{"compound": "B-O5Ta2", "system": "oxygen vacancy", "method": "the study of a defect in DD-RSH-CAM (with r2SCAN's lattice and size correction)", "DD-RSH-CAM donor ionisation energy E_CBM − E_D of the anion vacancy [eV]": 0.55}